Calculated properties

We ran r2SCAN on r2SCAN+rVV10 geometries on intact adsorbed NbCl5 on uncovered (0001) face of ruthenium (adsorbate coverage of 0.99 per nm²) and found that its work function after adsorption is 5.55 eV.